DFT results

- Bi2Sn5Ni3Cs2 (No. 191): r²SCAN calculated Eg 0.00 eV
- Li2PtO6H6 (No. 147): HSE calculated Eg 4.53 eV